Calculated properties

| Crystal | Case | Theory | Remark | ΔE of ligand uptake [eV] |
|---|---|---|---|---|
| adsorbate-free amorphous Al2O3 | reaction Al(acnac)2* + Hacnac(g) → Al(acnac)3* + H* (on O) (acnac = 4-iminopent-2-en-2-olate) at a top Al atom (originally bonded to 3 O), 1.11 nm² cell | rev-vdW-DF2//r2SCAN+rVV10 | not checked against measurements; a state may be metastable; crowded by its periodic images; one patch of a glass that a learned potential made | -0.84 |
| amorphous HfO2 surface with an F coverage of 6.7 nm⁻² | reaction HfBr3* + F* + SiBr4(g) → HfBr4* + SiFBr3(g) at a top Hf atom (originally bonded to 5 F and 1 O), 1.19 nm² cell | rev-vdW-DF2//r2SCAN+rVV10 | not checked against measurements; a state may be metastable; one patch of a glass that a learned potential made; the surface is metastable, as it has a lower form | -0.28 |
| amorphous-state ZrF4 | reaction Zr* + F* + SiCl4(g) → ZrCl* + SiFCl3(g) at a top Zr atom (originally bonded to 6 F), 1.39 nm² cell | HSE06-D3(BJ)//r2SCAN+rVV10 | not checked against measurements; one site of one small amorphous model | -0.25 |
| α-AlF3(01-12) with one added AlF3 unit | reaction Al* + F* + H2(g) → AlH* + HF(g) at the added Al atom (originally bonded to 5 F), 1.92 nm² cell | r2SCAN+rVV10 | not checked against measurements | 1.75 |
| clean (-111) facet of m-HfO2 | reaction Hf(tfac)2* + Htfac(g) → Hf(tfac)3* + H* (on O) (tfac = trifluoroacetylacetonate) at a top Hf atom (originally bonded to 6 O), 1.31 nm² cell | HSE06-D3(BJ)//r2SCAN+rVV10 | not checked against measurements; a state may be metastable; crowded by its periodic images; the last uptake includes an O atom's return to its site | -0.08 |
| InF3(01-12) | reaction In* + F* + Sn(acac)2(g) → In(acac)* + SnF(acac)(g) at a top In atom (originally bonded to 6 F), 1.17 nm² cell | HSE06-D3(BJ)//r2SCAN+rVV10 | not checked against measurements | -0.64 |
| GaF3(01-12) at its fivefold site | reaction Ga* + F* + H(Me2amd)(g) → Ga(Me2amd)* + HF(g) (Me2amd = N,N'-dimethylacetamidinate) at a top Ga atom (originally bonded to 5 F), 2.01 nm² cell | ωB97M-V//r2SCAN+rVV10 | not checked against measurements | -1.61 |
| amorphous-state HfF4 | reaction Hf(CH3)* + F* + Al(CH3)3(g) → Hf(CH3)2* + AlF(CH3)2(g) at a top Hf atom (originally bonded to 6 F), 1.39 nm² cell | rev-vdW-DF2//r2SCAN+rVV10 | not checked against measurements; one site of one small amorphous model | 0.22 |